{"compound": "orthorhombic Hf0.5Zr0.5O2(100) on amorphous Al2O3", "system": "O atom (bonded to 2 Hf at 2.08 to 2.22 Å and 2 Zr at 2.10 to 2.44 Å; 2.8 Å into the orthorhombic Hf0.5Zr0.5O2 from the interface) in a stack", "method": "HSE", "remark": "one small model of the interface; the alloy is an ordered stand-in", "net charge on O from ground-state IAO population analysis [e]": -0.78}
{"compound": "amorphous Y2O3 on amorphous SiO2", "system": "O atom (bonded to 1 Si at 1.65 Å and 3 Y at 2.22 to 2.62 Å; 1.0 Å into the amorphous Y2O3 from the interface) in a stack", "method": "HSE", "remark": "one small model of the interface", "net charge on O from ground-state IAO population analysis [e]": -0.87}
{"compound": "(001)Si/SiO2 structure (model no. 2)", "system": "O atom (bonded to 1 H at 0.96 Å and 1 Si at 1.61 Å with an angle of 124°; 3.3 Å into the amorphous SiO2 from the interface) in a stack", "method": "HSE", "remark": "one small model of the interface", "net charge on O from ground-state IAO population analysis [e]": -0.86}
{"compound": "amorphous SiO2 on β-Ga2O3(-201)", "system": "O atom (bonded to 3 Ga at 1.81 to 1.94 Å; 1.7 Å into the β-Ga2O3 from the interface) in a stack", "method": "HSE", "remark": "one small model of the interface", "net charge on O from ground-state IAO population analysis [e]": -0.79}
{"compound": "bilayer of a-HfO2 on top of a-InGa3Zn2O8", "system": "O atom (bonded to 2 Ga at 1.90 to 2.06 Å, 1 Hf at 2.17 Å and 1 In at 2.29 Å; 0.9 Å into the amorphous InGa3Zn2O8 from the interface) in a stack", "method": "HSE", "remark": "one small model of the interface", "net charge on O from ground-state IAO population analysis [e]": -0.78}
{"compound": "Al2O3/SiO2 bilayer on (001) silicon", "system": "O atom (bonded to 2 Si at 1.62 to 1.63 Å with an angle of 114°; 1.9 Å into the amorphous SiO2 from the SiO2/Al2O3 interface nearest the channel's upper face) in a stack", "method": "HSE", "remark": "one small model of the interface", "net charge on O from ground-state IAO population analysis [e]": -0.91}
{"compound": "bilayer of a-Al2O3 on top of a-In3GaZn2O8", "system": "O atom (bonded to 1 H at 1.00 Å, 1 Al at 2.04 Å and 2 In at 2.16 to 2.48 Å; bonded to the added H; 0.7 Å into the amorphous In3GaZn2O8 from the interface) at an O vacancy with added 2 H (charge +3; spin moment 1 μB; 1.9 Å into the amorphous In3GaZn2O8 from the interface) in a stack", "method": "HSE", "remark": "one small model of the interface; includes a wider rearrangement of the stack; the passivant doesn't stay bonded at the defect", "net charge on O from ground-state IAO population analysis [e]": -0.74}
{"compound": "HfO2/SiO2 on Si(001) (model 2)", "system": "O atom (bonded to 1 Si at 1.64 Å and 2 Hf at 2.10 to 2.40 Å; 1.3 Å into the amorphous SiO2 from the SiO2/HfO2 interface nearest the channel's upper face) in a stack", "method": "HSE", "remark": "one small model of the interface", "net charge on O from ground-state IAO population analysis [e]": -0.87}
{"compound": "amorphous Al2O3 on amorphous InGaZnO4", "system": "O atom (bonded to 1 C at 1.39 Å, 1 Al at 1.99 Å and 1 Ga at 2.18 Å; bonded to the added C; 0.2 Å into the amorphous InGaZnO4 from the interface) at C on O's site with added H (charge +3; 0.3 Å into the amorphous InGaZnO4 from the interface) in a stack", "method": "HSE", "remark": "one small model of the interface; includes a wider rearrangement of the stack; atoms move off their sites; a lower structure may be missing", "net charge on O from ground-state IAO population analysis [e]": -0.57}
{"compound": "bilayer of a-SiO2 on top of a-InGaZnO4", "system": "O atom (bonded to 1 Si at 1.67 Å, 1 Ga at 1.87 Å and 1 In at 2.45 Å; at the interface) in a stack", "method": "HSE", "remark": "one small model of the interface", "net charge on O from ground-state IAO population analysis [e]": -0.88}
{"compound": "amorphous Al2O3 on amorphous SiO2", "system": "O atom (bonded to 1 Si at 1.73 Å and 2 Al at 1.83 to 1.85 Å; 4.2 Å from the defect's centre; 1.3 Å into the amorphous Al2O3 from the interface) at an O vacancy with added H (charge -1; 1.2 Å into the amorphous Al2O3 from the interface) in a stack", "method": "HSE", "remark": "one small model of the interface; atoms move off their sites", "net charge on O from ground-state IAO population analysis [e]": -0.88}
{"compound": "bilayer of a-Al2O3 on top of a-Si3N4", "system": "O atom (bonded to 1 Si at 1.67 Å and 2 Al at 1.80 to 2.25 Å; 0.4 Å into the amorphous Al2O3 from the interface) in a stack", "method": "HSE", "remark": "one small model of the interface", "net charge on O from ground-state IAO population analysis [e]": -0.89}